DFT results

## Ga3AlN3Sb (Cm), +2.4% biaxial strain in the (001) plane
BEEF-vdW results
cell volume per atom: 15.5 Å³/atom

## Sr2AgO2Br (R-3m)
WC results
remark: doubtful: it includes the strain energy of another functional's geometry
ΔHf: -2.17 eV atom⁻¹

## rhombohedral Sn2SrSb2 (R-3m, no. 166)
PET-OMat-S (machine-learned potential) results
lowest zone-centre optic mode frequency (negative when imaginary): 34.82 cm-1

## triclinic Al2AgLiSe3Te (P1, no. 1)
r²SCAN+D3(BJ) results
remark: doubtful: it includes the strain energy of another functional's geometry
ΔHf: -0.88 eV atom⁻¹